Computed values

monoclinic HfZrSe3Te in Pm, #6 by DFT-LDA -> calculated band gap 0.00 eV
tetragonal MgCu2F12 in P-4m2, #115, P = 2 GPa by rev-vdW-DF2 (remark: doubtful: the gap is so narrow that the bands may be inverted) -> hole mass (harmonic mean over directions) 1.946 m_e
Fe4Co2PdNi3 in Amm2 by PET-OMat-S (machine-learned potential) -> bulk modulus 158 GPa
tetragonal ScMn2Ge4 in I4/mmm, #139 by MACE-MPA-0 (machine-learned potential) (remark: without LO-TO splitting) -> highest zone-center phonon frequency 249 cm⁻¹
monoclinic HgSnZn2Te4 in C2/m, #12 by MACE-MPA-0 (machine-learned potential) -> volume 27.4 Å³ per atom
Pd4Ni in R-3m, spins alternating (0001) planes by BEEF-vdW -> net magnetic moment 0.00 μB per atom
orthorhombic AgC2N3 in Cmcm, #63 by rVV10 (remark: doubtful) -> hole mass (harmonic mean over directions) 1.343 m_e
NaMnSi2O6 in C2/c, spins ferromagnetic by BLYP -> net magnetic moment 0.40 μB per atom
tetragonal Pt4CuAl5 in P4/mmm, #123 by r2SCAN meta-GGA (remark: doubtful) -> reflectance at 589 nm 61.12 %, extinction coefficient at 589 nm 3.443
cubic Li9NTe3 in Pm-3m, #221 by PBE0-1/3 -> volume 16.9 Å³ per atom
monoclinic ZrO2 in P21/c by DFT (PBEsol) -> mean electron effective mass 1.41 electron masses
monoclinic AlBNP in C2/m, #12, lattice fixed to that of GaBNP by r²SCAN+rVV10 -> mean electron effective mass 0.47 electron masses
orthorhombic MnAg5 in Cmmm, #65 by DFT (PBEsol) -> lowest optical phonon at the zone centre (negative if imaginary) 99.93 cm⁻¹
MgPb4SSe4 in I4/m, -0.5% biaxial strain in the (001) plane by GLLB-SC -> mean electron effective mass 0.23 electron masses
orthorhombic Mg3MoN4 in Pmn21, #31 by DFT (PBEsol) (remark: doubtful) -> mean electron effective mass 2.10 electron masses
Ir2Rh4Al3Ge3 in Pmmm by DFT (PBEsol) -> bulk modulus 217 GPa
trigonal BaTaSbO6 in P312, #149 by DFT (PBEsol) -> formation energy -2.47 eV per atom
orthorhombic Nb2Ga3Si in Fddd, #70 by r2SCAN meta-GGA -> density of states within about 0.4 eV of the Fermi level 0.401 states/eV per atom
monoclinic Rh2MnSe6 in C2/m, #12 by optPBE-vdW (remark: doubtful: it includes the strain energy of another functional's geometry) -> formation energy -0.37 eV per atom
monoclinic SrMnCl4 in P2/m, #10, parallel spin alignment by PBEsol+SOC -> largest spin moment on one atom 4.450 μB, largest orbital moment on one atom, in size 0.002 μB
tetragonal Ba3In2O6 in I4/mmm, #139, -1.5% axial strain in the [100] direction by optB88-vdW -> mean electron effective mass 0.30 electron masses
tetragonal UFe2P2 in P4/nmm, #129 by DFT (PBEsol) -> shear modulus (Hill average) 102.5 GPa, Young's modulus (Hill average) 267.9 GPa, elastic constant C11 351.9 GPa, elastic constant C12 152.2 GPa, elastic constant C13 172.6 GPa, elastic constant C33 387.4 GPa
V2Cu3Ni3 in Pmmm, +2.4% uniaxial strain along [010] by DFT (PBEsol) -> density of states within about 0.2 eV of the Fermi level 1.281 states/eV per atom, spin polarisation near the Fermi level 77.04 %, largest spin moment on one atom 1.592 μB, energy relative to the unstrained cell 1.457 meV/atom, uniaxial stress, positive in tension 1.995 GPa
monoclinic Al4SiO8 in C2/m, #12, -3.6% (001) biaxial strain by rigid-ion Morse (force field) -> energy relative to the unstrained cell 25.77 meV/atom, mean in-plane stress, positive in tension -11.48 GPa